Simulation summary

Compound	Symmetry	Method	Remark	Maximum magnetic moment on an individual atom [μB]	Saturation magnetic polarisation Js [T]	abs(P(EF)) [%]	Magnetic energy difference ΔE = E_other − EFM (lowest-energy other order) [meV per magnetic atom]
TmCrGe	No. 174	r²SCAN	4f moments left out; the magnetic order is undecided	3.54	0.00	0.00	-304
Mn3CoRu4	No. 194	r²SCAN	-	3.39	0.00	0.00	-195